First-principles data

- rhombohedral indium gallium aluminum phosphide (In2GaAlP4) in R3m, +1.6% biaxial strain in (0001), no Poisson relaxation: r2SCAN meta-GGA direction-averaged hole mass mh (harmonic mean) 0.234 m0, strain-induced change in total energy 6.313 meV atom⁻¹, average of the two in-plane principal stresses (tension taken as positive) 2.754 GPa
- Ba2Pd2Ag in C2/c: HSE12 V/N 27.4 Å³/atom